Rb2CuAuIBr5 [Fmm2] by HSE06 (remark: doubtful: the cell and its end members may not have kept one structure) → energy relative to the composition-weighted average of Rb2CuAuI6 and Rb2CuAuBr6 in their I4/mmm forms -3.046 meV per atom
Rb2CuAuI4Br2 [Fmmm] by PBEsol (remark: doubtful: the cell and its end members may not have kept one structure) → energy relative to the composition-weighted average of Rb2CuAuI6 and Rb2CuAuBr6 in their I4/mmm forms 14.15 meV per atom
Rb2CuAuI2Br4 [Fmmm] by TPSS (remark: doubtful: it includes the strain energy of another functional's geometry) → energy relative to the composition-weighted average of Rb2CuAuI6 and Rb2CuAuBr6 in their I4/mmm forms -4.973 meV per atom